Task: estimate the PET-OMAD-S (machine-learned potential) result for tetragonal Nb5Se4 (I4/m, #87) ([100] axis strained by +1.5%, remaining dimensions unchanged).
Answer: energy relative to the unstrained cell 2.162 meV/atom and uniaxial stress, positive in tension 2.488 GPa

Q: What does GGA-PBEsol give for antiperovskite Sr3GeO (Pnma, #62) (ε_biax = -0.75% in the (001) plane)?
A: The energy relative to the unstrained cell is 0.923 meV/atom and the mean in-plane stress, positive in tension is -0.725 GPa.

Q: What does GGA-PBEsol give for Chevrel-phase Mo3Te4 (ε_biax = +0.8% in the (11-20) plane)?
A: The energy relative to the unstrained cell is 0.488 meV/atom and the mean in-plane stress, positive in tension is 0.409 GPa.

Q: What does PET-OMAD-S+D3(BJ) (machine-learned potential) give for trigonal AlGa2In5N8 (P3m1, #156) (sheared by +2.25% between the [1-100] and [11-20] axes)?
A: The energy relative to the unstrained cell is 1.325 meV/atom and the shear stress is 1.373 GPa.

Q: What does PET-OMat-S (machine-learned potential) give for tetragonal CaBeO2 (I-42d, #122) (ε_biax = +0.5% in the (001) plane)?
A: The energy relative to the unstrained cell is 0.340 meV/atom and the mean in-plane stress, positive in tension is 1.145 GPa.

Task: estimate the GFN1-xTB (tight binding) result for kawazulite (Bi2Te2Se) ([1-100] axis strained by +1.5%, remaining dimensions unchanged).
Answer: energy relative to the unstrained cell 1.693 meV/atom and uniaxial stress, positive in tension 1.214 GPa

Task: estimate the GGA-PBEsol result for monoclinic HfIn2Br2I4 (C2/m, #12) (ε_biax = +3% in the (100) plane).
Answer: energy relative to the unstrained cell 4.946 meV/atom and mean in-plane stress, positive in tension 0.670 GPa

Q: What does GGA-PBEsol give for B20 iron monosilicide (ε_biax = -4.5% in the (110) plane)?
A: The energy relative to the unstrained cell is 76.92 meV/atom and the mean in-plane stress, positive in tension is -27.10 GPa.

Q: What does MACE-MPA-0 (machine-learned potential) give for Sr2CaGa2As4 (C2/m) (-3.6% biaxial strain in the (001) plane, other dimensions held)?
A: The energy relative to the unstrained cell is 23.61 meV/atom and the mean in-plane stress, positive in tension is -4.452 GPa.

Task: estimate the r²SCAN result for trigonal Zn2MgO3 (P-3m1, #164) (ε_biax = +0.8% in the (0001) plane).
Answer: energy relative to the unstrained cell 1.317 meV/atom and mean in-plane stress, positive in tension 2.804 GPa

Q: What does PET-OMat-S (machine-learned potential) give for orthorhombic Ni3Pt2Co3Fe8 (Amm2, #38) (ε_biax = +0.8% in the (100) plane)?
A: The energy relative to the unstrained cell is 1.439 meV/atom and the mean in-plane stress, positive in tension is 2.354 GPa.

Q: What does MACE-MPA-0 (machine-learned potential) give for weberite-type Ag2Te2O7 (ε_biax = -0.75% in the (001) plane)?
A: The energy relative to the unstrained cell is 0.865 meV/atom and the mean in-plane stress, positive in tension is -1.364 GPa.

Task: estimate the r²SCAN result for rhombohedral Pd4MgO8 (R-3m, #166) (sheared by +1.2% between the [11-20] and [1-100] axes).
Answer: energy relative to the unstrained cell -13.31 meV/atom and shear stress -4.104 GPa

Q: What does HSE give for orthorhombic PbSiGe2 (Pmm2, #25) (ε_biax = +1.5% in the (001) plane)?
A: The energy relative to the unstrained cell is 3.841 meV/atom and the mean in-plane stress, positive in tension is 1.547 GPa.

Task: estimate the GGA-PBEsol result for tetragonal silicon dioxide (I4_1/amd, #141) ([100] axis strained by +1%, remaining dimensions unchanged).
Answer: energy relative to the unstrained cell 0.933 meV/atom and uniaxial stress, positive in tension 1.483 GPa

Q: What does PET-MAD-S 1.6 (machine-learned potential) give for rhombohedral Zn3Mg2SSe4 (R3m, #160) (ε_biax = +3% in the (10-10) plane)?
A: The energy relative to the unstrained cell is 13.17 meV/atom and the mean in-plane stress, positive in tension is 2.921 GPa.

Task: estimate the r²SCAN result for tetragonal Ni5Mn4 (I4/mmm, #139) (ε_biax = +3% in the (001) plane) (remark: not the ground state; doubtful).
Answer: energy relative to the unstrained cell 11.00 meV/atom and mean in-plane stress, positive in tension 4.443 GPa

Task: estimate the PET-OMAD-S (machine-learned potential) result for orthorhombic HfAgScS4 (Imma, #74) ([010] axis strained by -3%, remaining dimensions unchanged).
Answer: energy relative to the unstrained cell 6.514 meV/atom and uniaxial stress, positive in tension -3.369 GPa

Task: estimate the MACE-MPA-0 (machine-learned potential) result for tetragonal FeCs2BrF6 (I4/mmm, #139) (uniaxial strain ∥ [110]: -1.2%).
Answer: energy relative to the unstrained cell 0.303 meV/atom and uniaxial stress, positive in tension -0.388 GPa

Q: What does MACE-MPA-0 (machine-learned potential) give for tetragonal Ta3B2 (P4/mbm, #127) (ε_biax = -4.5% in the (110) plane)?
A: The energy relative to the unstrained cell is 104.9 meV/atom and the mean in-plane stress, positive in tension is -30.20 GPa.

Task: estimate the r²SCAN result for tetragonal barium difluoride (P4/nmm, #129) (uniaxial strain ∥ [110]: -1%).
Answer: energy relative to the unstrained cell 0.255 meV/atom and uniaxial stress, positive in tension -0.457 GPa

Q: What does PET-MAD-S 1.6 (machine-learned potential) give for monoclinic Si2GeC3 (Cm, #8) (ε_biax = +1.6% in the (100) plane)?
A: The energy relative to the unstrained cell is 9.227 meV/atom and the mean in-plane stress, positive in tension is 8.181 GPa.

Task: estimate the r2SCAN+D3(BJ) result for trigonal W2Mo2S7Te (P3m1, #156) (uniaxial strain ∥ [11-20]: +1.6%).
Answer: energy relative to the unstrained cell 3.011 meV/atom and uniaxial stress, positive in tension 3.268 GPa

Task: estimate the MACE-MPA-0 (machine-learned potential) result for monoclinic Ni7Rh3 (C2/m, #12) (ε_biax = +1% in the (100) plane).
Answer: energy relative to the unstrained cell 2.891 meV/atom and mean in-plane stress, positive in tension 3.784 GPa